First-principles data

- hydrogen interstitial close to the amorphous Al2O3/amorphous InGa3Zn2O8 interface, d = 1.4 Å from interface 2 into a-InGa3Zn2O8, bonding: 1 O (q = +1), 2 Ga (q = -1): HSE06 (remark: one site in one model; a metastable level; the glass itself may hold the carrier; this method missed its lab check; includes rebonding) vertical level above valence band of amorphous InGa3Zn2O8 (charge -1 to 0) 0.23 eV, relaxation energy after the vertical transition (charge -1 to 0) 1.72 eV, mass-weighted displacement ΔQ between the charge states (0/-1) 15.4 amu^½ Å
- W substituting for Hf near the a-HfO2/a-InGa3Zn2O8 interface, site in the amorphous HfO2 film, 0.6 Å off interface 2, CN = 6 (O): HSE06 (remark: one site in one model; one charge is only metastable; this method missed its lab check) vertical level above valence band of amorphous InGa3Zn2O8 (charge 0 to +1) 2.42 eV, relaxation energy after the vertical transition (charge 0 to +1) 1.08 eV, mass-weighted displacement ΔQ between the charge states (+1/0) 3.1 amu^½ Å